- Ni<sub>4</sub>Cu<sub>3</sub>Al<sub>7</sub> in Amm2, #38, Zn<sub>Ni</sub> defect (site 3 of 4), 25% Zn substitution: mBEEF electronic density of states near the Fermi level (within about 0.4 eV) 0.288 states/eV per atom
- NbMo3N4 in P3m1: AM05 electronic density of states near the Fermi level (within about 0.4 eV) 0.370 states/eV per atom
- Ru5AuGa6 in Immm: SG4 electronic density of states near the Fermi level (within about 0.4 eV) 0.506 states/eV per atom
- HfTa<sub>2</sub>Nb<sub>2</sub>C<sub>5</sub> in C2/m, #12: optPBE-vdW electronic density of states near the Fermi level (within about 0.4 eV) 0.322 states/eV per atom
- ScCuAgAl<sub>3</sub> in P6<sub>3</sub>/mmc, #194: WC electronic density of states near the Fermi level (within about 0.4 eV) 0.321 states/eV per atom
- Cu<sub>6</sub>BiSbSe<sub>8</sub> in Amm2, #38: r²SCAN electronic density of states near the Fermi level (within about 0.4 eV) 0.547 states/eV per atom, Cu<sub>3</sub>SbSe<sub>4</sub>–Cu<sub>3</sub>BiSe<sub>4</sub> mixing energy (Pmm2 endmembers as reference) -1.777 meV atom⁻¹
- Ca<sub>2</sub>Zn<sub>3</sub> in P4/mbm, #127, Na<sub>Ca</sub> defect, 1 out of 12: WC electronic density of states near the Fermi level (within about 0.4 eV) 0.545 states/eV per atom
- Mg3Pd2Ag3 in P-62m, neutral Ag vacancy, 24-atom cell: LDA electronic density of states near the Fermi level (within about 0.4 eV) 0.324 states/eV per atom
- Sr<sub>2</sub>Zn<sub>3</sub>Al<sub>4</sub>Si in P-4m2, #115, neutral V<sub>Al</sub> defect (site 1 of 3), 30-atom simulation cell: AM05 electronic density of states near the Fermi level (within about 0.4 eV) 0.375 states/eV per atom
- Nb<sub>2</sub>W<sub>2</sub>S<sub>5</sub>Se<sub>3</sub> in Cm, #8, neutral V<sub>Se</sub> defect (site 3 of 3), 24-atom simulation cell: HSE06 electronic density of states near the Fermi level (within about 0.4 eV) 0.329 states/eV per atom
- CrCo<sub>2</sub>Zn<sub>2</sub> in I4/mmm, #139, neutral Cr<sub>Zn</sub> defect, 25-atom simulation cell: BEEF-vdW electronic density of states near the Fermi level (within about 0.4 eV) 0.855 states/eV per atom, degree of spin polarisation around E<sub>F</sub> 6.10 %, total spin moment m<sub>s</sub> of the cell 3.159 μ_B, largest single-site spin moment (m<sub>max</sub>) 2.724 μ_B
- WCo<sub>4</sub>NiSi<sub>9</sub> in R3m, #160, neutral Ni<sub>i</sub> defect, 45-atom simulation cell: PBEsol electronic density of states near the Fermi level (within about 0.4 eV) 0.333 states/eV per atom